DFT results

adsorbate-free Ru(0001), band of the torsion of CH3 bonded to C (the lower in wavenumber of 2 such; one mode per cell) at the reacting site after the step SiH3(NiPr2) → SiH3* + NiPr2*, supercell cross-section 1.0 nm² by r2SCAN+rVV10 (remark: such values missed their lab check in r2SCAN+rVV10; the product may have lower forms) => ω_harm 310 cm^-1, harmonic vibrational frequency upon H-to-D isotopic substitution 242 cm^-1
breaking of the silicon-silicon bond in Si(SiH3)(OH)2-SiH3 (a molecular model of silicon) by HF under aqueous conditions, explicit solvation by 6 further H2O, 1 mol dm⁻³ etchant, by an associative mechanism by ωB97M-V/SMD//B3LYP-D4 (remark: this method missed its lab check; in ωB97M-V/SMD it lies below a neighboring minimum, so is no barrier from that side) => G_rel of the 3rd TS (H transfer, T = 25 °C, zero at separated reactants) 46.3 kJ/mol
product complex of the gas-phase protolysis Ta((CH3)3CN)(N(CH3)2)3 + (CH3)3CNH2 → Ta((CH3)3CNH)((CH3)3CN)(N(CH3)2)2 + HN(CH3)2, S = 0 by PW6B95-D3(BJ)//ωB97X-D3(BJ) (remark: not checked against measurements) => enthalpy change from the free reactants at 298 K -35.8 kJ/mol
the aqueous cleavage of the Ga-N bond of GaF2(H2O)-NHGa(OH)2(H2O) (a cluster model of GaN) by water, 3 further explicit waters, in pure water, hydrolysis by ωB97M-V/C-PCM//B3LYP-D4 (remark: this method missed its lab check; the change with temperature is unreliable; the metal has fewer neighbors than in many solids, so may react far more easily than its film; the metal may hold too few waters; ωB97M-V's barriers on metals are below measured ones; forms with a further bridge, which can be much lower, were left out) => log10 of the pseudo-first-order Eyring rate constant per bond in s⁻¹ at 80 °C in pure water 6.5, log10 of the pseudo-first-order Eyring rate constant per bond in s⁻¹ at 160 °C in pure water 6.0
oxygen vacancy with 2 incorporated fluorine atoms near the interface of amorphous HfO2 on amorphous InGa3Zn2O8, 6.3 Å into the a-InGa3Zn2O8 from interface 1 by r²SCAN (remark: one site in one model; a nearby site is lower; a lower state of another sort isn't counted; a lower structure may be missing; not checked against measurements) => F binding energy, positive when bound, referenced to 2 separate F_i 5.4 Å into a-InGa3Zn2O8, E_F at the VBM of a-InGa3Zn2O8 3.27 eV
slab of Ge(111) whose top-layer atoms are each capped with one H, etch step (*Ge)SiBr3 + HF(g) → *GeH + SiBr3F(g) (HF breaking the last Si-Ge back bond), supercell cross-section 1.25 nm² by r2SCAN+rVV10 => zero-point contribution to the activation barrier measured from the adsorbed reactant -0.13 eV, ΔE_ZPE of the transition state vs. separated reactants -0.09 eV, ZPE correction to the reactant adsorption energy 0.04 eV, ΔE_ZPE (separated reactants → separated products) 0.01 eV
wurtzite GaN with 4.17% Li and 4.17% P on the cation sublattice, unstressed, one Ga44Li2P2N48 SQS, uniform polarity inversion across the flat-layer hexagonal state by LDA (remark: the same calculation in r2SCAN+rVV10 missed its lab check; real films switch at far lower fields) => forward intrinsic coercive field (maximum-slope estimate from the switching path) 39.0 MV/cm, intrinsic coercive field for backward switching, from the steepest slope of the energy path 41.1 MV/cm
hydroxylated α-cristobalite SiO2(101) with 4.9 single silanols per nm², reaction O-H* + Fe(iPr-amd)2 → O-Fe(iPr-amd)* + HiPr-amd (first ligand exchange; iPr-amd = N,N'-diisopropylacetamidinato), periodic surface cell, 1.63 nm² by ωB97M-V//r2SCAN+rVV10 (remark: r2SCAN+rVV10 missed its lab check on barriers) => activation barrier relative to the adsorbed state 0.20 eV, relative energy of the transition state (zero = separated reactants) -1.21 eV, reverse barrier height with respect to the products in their adsorbed state 0.98 eV, energetic span of the reaction path, desorption included (largest rise from any state to a later one) 1.53 eV
zinc-blende Si0.5Ge0.5, vanadium interstitial, an ordered alloy, charge +1, spin 2, about Td symmetry, nucleus: Si with 4 Ge at 2.40 Å, 4.62 Å from the atom with the most spin, mean of 12 alike by r2SCAN on HSE06 geometries (remark: the ground state is unsure; a mean over unlike nuclei or directions) => site spin magnetisation (Voronoi-cell integration) 0.004 electrons
monoclinic ZrO2(-111) hydroxylated to 4.5 bridging OH/nm², reaction O-AlMe(OiPr)* + H2O → O-Al(OH)(OiPr)* + CH4 (co-reactant's ligand exchange; following O-H* + AlMe2(OiPr) → O-AlMe(OiPr)* + CH4; the grafted Al is bonded to two O of the surface), slab area 1.33 nm² per cell by r2SCAN+rVV10 => highest occupied level of the slab relative to the vacuum level after the reaction and removal of any gaseous product -6.17 eV, slab LUMO energy relative to vacuum after the reaction step (any gaseous product removed) -1.74 eV, change in slab dipole per cell along the outward normal from before to after the step, once any volatile product has left 0.23 e Å
amorphous Ta2O5 with 4.7 OH per nm², C atom (bonded to 2 H, O and C) of intact adsorbed EtOH, coverage 0.79 per nm² by r2SCAN+rVV10 (remark: one small patch, and a learned potential made the glass; the surface is metastable, as it has a lower form) => d_C-H 1.09 Å, d_C-O 1.46 Å, C–C bond length 1.51 Å, height z (z = 0 at the top heavy atom of the adsorbate-free surface) -0.2 Å
Al substituting for Zn near the a-Al2O3/a-InGaZn4O7 interface, 0.0 Å into the amorphous Al2O3 from interface 2, at a site bonded to 3 O, Fermi level at the VBM of amorphous InGaZn4O7, against fcc Al and hcp Zn by r²SCAN (remark: one site in one model; not checked against measurements) => E^f (q = +1) -4.17 eV
Mo(110), with half a layer of O in threefold hollows (2×1), surface Mo atom (bonded to O and 10 Mo, and to F of the adsorbate; 1.1 Å below the adsorbate-free surface's top heavy atom) beside intact adsorbed CF2, coverage 0.89 per nm² by r2SCAN on r2SCAN+rVV10 geometries => initial-state Bader charge of Mo (no core hole) 0.51 e, Bader charge of Mo with the core hole (hole charge included) 0.07 e
amorphous In-Ga-Zn oxide (In:Ga:Zn = 3:1:1), Ga atom (bonded to 4 O; 2.95 Å from the defect) at an O vacancy with one H 2.2 Å away (charge -1; as H on metal; the missing O was bonded to 2 In and 1 Zn; the metals nearest to the vacant site are In at 1.6 Å, Zn at 1.7 Å, In at 2.4 Å, Ga at 3.3 Å and In at 3.5 Å) by LAK on r2SCAN geometries (remark: such values missed their lab check; a learned potential made the glass; it may ionize in a larger cell; metals trap two of the electrons, and in HSE06 such forms are almost never as stable as charge +1) => ⁷¹Ga C_Q 25.9 MHz
amorphous phase of TiSi2O6, one CH4 molecule, at one cell's bottleneck, in a ring of 3 Ti, 4 Si and 7 O atoms, centred 2.17 Å from the nearest atom of the undisturbed glass, closest contact H to O 2.09 Å by r2SCAN+rVV10 (remark: not checked against measurements; a learned potential made the glass; counted from a lower form of the glass) => diffusion energy barrier ΔE_diff (top of the easiest pathway through the glass, with the lowest-energy site as zero) 1.87 eV
cubic ordered Ga0.75Al0.25P [P-43m], Ru_Al, chemically ordered alloy by r²SCAN (remark: the spin is unsure) => number of unpaired electrons (q = +1) 0.0, number of unpaired electrons (q = 0) 1, number of unpaired electrons (q = -2) 3, Ru local moment for q = 0 (PAW sphere) 0.47 μ_B, Ru local moment for q = -2 (PAW sphere) 1.49 μ_B
Si–O bond cleavage in SiF3-OAl(OH)2(H2O) (aluminum silicate cluster model) by OH⁻ in aqueous solution, explicit solvation by 3 further H2O, 1 mol dm⁻³ etchant, by an associative mechanism by r2SCAN-D4/SMD//B3LYP-D4 (remark: this method missed its lab check; includes the metal's uptake of water; the metal may hold too few waters; forms with a further bridge, which can be much lower, were left out) => free energy of the pre-reaction complex with respect to the isolated reactants at 25 °C -75.1 kJ/mol, Gibbs energy of activation Δ‡G for TS1 measured from the isolated reactants (formation of the Si-O bond, 25 °C) -61.0 kJ/mol, ΔG for forming the first intermediate, an adduct, from the separate reactants at 25 °C -69.2 kJ/mol, ΔG(TS2, 2 H transfers) vs. separated reactants at 25 °C -62.2 kJ/mol, relative free energy at 25 °C of the adduct formed as the second intermediate, with the sum of the isolated reactants set to zero -77.1 kJ/mol, G_rel of the 3rd TS (H transfer, T = 25 °C, zero at separated reactants) -70.9 kJ/mol
monolayer of MoS2, then modified (S replaced by 2 O: 2.9 per nm²), recoil ejection of SO2 from the surface, kick along the outward normal to the group SO2 as a whole with ligands that it shared with its neighbours, which has 1 S-O and 1 O-Mo bonds to the surface and whose S lies 0.87 Å below the highest atom, 1.40 nm² cell at 0 K, one trajectory after a recoil of 2.577 eV by r2SCAN molecular dynamics (remark: may be off, as the trajectory didn't conserve energy well) => restoring force on SO2 at 20.04 fs 1.87 eV/Å, restoring force on SO2 at 44.04 fs 1.44 eV/Å, restoring force on SO2 at 80.04 fs 1.08 eV/Å, restoring force on SO2 at 266.04 fs -0.47 eV/Å, restoring force on SO2 at 401.03 fs -0.58 eV/Å, restoring force on SO2 at 452.03 fs -0.04 eV/Å
hydroxyl-terminated hexagonal La2O3(0001) with a surface OH density of 10.0 nm⁻², surface O atom (bonded to H and 2 La, and to Zr of the adsorbate; 0.1 Å above the adsorbate-free surface's top heavy atom) beside the adsorbed product of the step O-H* + Zr(NMe2)4 → O-Zr(NMe2)3* + HNMe2, surface coverage 0.83 nm⁻² by r2SCAN on r2SCAN+rVV10 geometries (remark: one of several forms of this termination; the surface is metastable, as it has a lower form; the product may have lower forms) => initial-state Bader charge of O (no core hole) -1.34 e
tetragonal NbAl3 [I4/mmm], Zn_Al, lowest-energy inequivalent site by RPBE on r2SCAN geometries (remark: not checked against measurements) => dissolution energy of Zn with elemental bulk Zn and Al as reference states 0.36 eV
hexagonal TaN [P-62m], In_i migration by RPBE on r2SCAN geometries (remark: not checked against measurements) => E_m along [001] 2.65 eV, migration barrier in all three dimensions 3.13 eV
corundum (Al2O3), vanadium at the aluminum position, total magnetic moment 1 μB for q = +1 and 2 μB for q = 0 by HSE06 + one-dimensional multiphonon theory (remark: from an extrapolated curve; depends on where the coupling is taken; such values missed their lab check badly, and real capture can be far faster) => σ_p(T = 300 K) for direct multiphonon capture of a hole at a defect of charge 0 2.7e-19 cm², σ_p(T = 150 K) for direct multiphonon capture of a hole at a defect of charge 0 2.7e-19 cm², σ_p(T = 450 K) for direct multiphonon capture of a hole at a defect of charge 0 4.3e-19 cm², hole trapping coefficient at 300 K via direct multiphonon emission, trap charge state 0 prior to capture 2.1e-12 cm³/s, activation energy of the hole capture cross section near 300 K for charge state 0 0.02 eV
fluorinated monoclinic HfO2(001) surface with 7.6 bridging F atoms per nm², O atom (bonded to H and C; donating an H bond to O) of intact adsorbed acetic acid, surface coverage 0.95 nm⁻² by HSE06 ΔSCF on r2SCAN+rVV10 geometries (remark: its lab check passed, but had no case like this; one of several forms of this termination; the surface is metastable, as it has a lower form) => O 1s core-level binding energy (CLBE, from the surface's pre-adsorption vacuum level, aligned to one measured peak) 539.31 eV, O 1s CLS relative to the substrate component 2.83 eV
a Si dangling bond (backed by two O and one Si) near the interface of SiO2 on Si0.75Ge0.25(110) strained to Si, 1.4 Å into the amorphous SiO2 from interface 1, total charge 0, reaction: Si• + H2S → Si-SH + H by RPBE (remark: one path at one site in one model; the bonds that change differ from those named; the released atom ends up bonded, not free; may include a change elsewhere in the stack; not checked against measurements) => initial-state energy on the reaction path, measured from the bare neutral dangling bond and isolated H2S 1.58 eV, energy of the transition state with respect to the neutral dangling bond plus free H2S 1.72 eV, E_FS − E(DB⁰) − E(H2S, gas) 0.30 eV
Si4O5N2/Si(001), Si dangling bond (backed by three Si, a model of the Pb1 centre) with added Br near the interface, in the silicon, 1.1 Å away from interface 2 by r²SCAN (remark: one site in one model; shallow levels aren't counted; a lower structure may be missing) => q for all E_F within the Si band gap 0.00 e
excess nitrogen atom in a-Ru70Ta30, in one cell, at the most stable site, with nearby atoms Ta 2.05, Ta 2.09, Ru 2.10, Ta 2.13, Ru 2.14 Å away, without zero-point energy by PBEsol on rescaled r2SCAN geometries (remark: not checked against measurements; a learned potential made the glass) => E_sol (most stable site, per atom, vs. N2 gas) -1.32 eV
bare Al(111), band of the skeletal bend at C bonded to three C and Ru (mixed with the rock of CH3 bonded to C; the higher in wavenumber of 2 such; one mode per cell) at the reacting site after the step Ru(dmbd)(CO)3 → Ru(dmbd)(CO)2* + CO* (dmbd = 2,3-dimethylbutadiene), 1.1 nm² cell by r2SCAN+rVV10 (remark: such values missed their lab check in r2SCAN+rVV10; the product may have lower forms) => ω_harm 597 cm^-1, harmonic vibrational frequency upon H-to-D isotopic substitution 522 cm^-1
cubic PtAl2 [Fm-3m], O_i, stablest site, O surrounded by 3 Al atoms, host Pt shifted off lattice sites by r²SCAN => closest O-Al contact 1.86 Å, O–vacancy distance (vacancy on the nearest ideal Pt site) 1.10 Å
F-terminated bixbyite In2O3(111) (3.4 F nm⁻²), ligand transfer F* + AlCl(CH3)2 → Cl* + AlF(CH3)2, which hands Cl to a top In atom (originally bonded to 3 O and 3 F), 1.78 nm^2 surface supercell by HSE06-D3(BJ)//r2SCAN+rVV10 (remark: r2SCAN+rVV10 missed its lab check on barriers; a higher saddle may lie on the way; a lower path may exist; the saddle may be that of another motion) => apparent activation barrier relative to the separated reactants -1.12 eV, energy barrier of the back reaction from the adsorbed products 1.87 eV
cubic HfN [Fm-3m], free-standing [111] nanowire (d = 0.61 nm), 20 atoms/cell, cell formula Hf10N10 by PBEsol on rescaled r2SCAN geometries (remark: partly reconstructed from the ideal cut; another spin state competes) => largest atomic moment, m_max 0.17 μ_B, minimum atomic magnetic moment m_min (negative when opposite to the largest moment) -0.07 μ_B, signed sum of atomic magnetic moments in the 20-atom cell 0.80 μ_B
TiO2 in the rutile structure with Mg on 1 of the Ti sites and 1 O site left vacant in 8 formula units, (110) layer lattice-matched by strain to RuO2, lowest in energy of the arrangements tried, space group P1, parent rutile cell axes with a ≤ b by r2SCAN+rVV10 (remark: not checked against measurements; for one orientation of the dopants; the film keeps a shear from its dopants' order) => lattice parameter a 4.503 Å, unit-cell edge length b 4.507 Å, lattice parameter c 3.106 Å
amorphous Al2O3 film on a β-Ga2O3(-201) substrate, O atom (bonded to 3 Al at 1.78 to 1.84 Å; 4.6 Å from the defect's centre; 3.6 Å into the amorphous Al2O3 from the other interface) at an O vacancy (charge +2; 5.4 Å into the amorphous Al2O3 from the interface) in a stack by PBEsol ΔSCF on HSE06 geometries (remark: atoms' shifts narrowly missed their lab check; one small model of the interface; the glass has partly ordered; includes a wider rearrangement of the stack; atoms move off their sites; includes this model's interface dipole) => E_B shift of O 1s referenced to the mean line in β-Ga2O3 without the defect 1.20 eV, initial-state part of the O 1s shift (relative to the mean line inside the β-Ga2O3 without the defect) 0.17 eV, final-state (screening) part of the O 1s shift (relative to the mean line inside the β-Ga2O3 without the defect) 1.03 eV